DFT results

- Na2LiCrCl6 in R3: r2SCAN+U shifted to the HSE06 gap ordinary refractive index at 589 nm 1.79, refractive index along the c axis at 589 nm 1.80
- ordered Rb0.5Li0.5LaSe2 in Cmcm: r2SCAN+rVV10 shifted to the HSE06 gap n_a(589 nm) 2.52, refractive index along the b axis at 589 nm 2.45, refractive index along the c axis at 589 nm 2.49
- Cs2LiAlBi2 in Ibam: r2SCAN shifted to the HSE06 gap+SOC n_a(589 nm) 3.42, refractive index along the b axis at 589 nm 3.29, refractive index along the c axis at 589 nm 3.79
- ordered Sr2FeW0.5Mo0.5O6 in P-1: r2SCAN+U shifted to the HSE06 gap refractive index n for 589 nm light polarised at 32° to the c axis 0.67, refractive index n for 589 nm light polarised nearly normal to the b–c plane 1.71, refractive index at 589 nm for light polarized at 31° to b 1.94